reconstructed bare monoclinic HfO2(001) with 2.8 nm⁻² of O sites then each taken by 2 Cl, recoil ejection of Hf from the surface, Hf launched straight out along the surface normal, 4×Hf-O + 2×Hf-Cl bonds, 3.39 Å under the highest atom, A = 1.06 nm², T = 0 K
functional: PBEsol on r2SCAN geometries
remark: not checked against measurements
vertical dissociation energy for removing a neutral hafnium atom at fixed geometry: 23.73 eV

(101)-oriented α-cristobalite SiO2 with a single-silanol surface concentration of 4.9 × 10¹⁴ cm⁻², Fe atom (in FeHO; bonded to O, and to 2 O of the surface) of the adsorbed product of the step O-Fe(C5H5)* + H2O → O-Fe(OH)* + CpH (earlier: FeCp2 binds at O-H and loses Cp as CpH), coverage = 0.61/nm2
functional: r2SCAN on r2SCAN+rVV10 geometries
remark: the product may have lower forms
ground-state q_Bader(Fe): 1.37 e
local spin moment m_s(Fe) in the ground state: 3.49 Bohr magnetons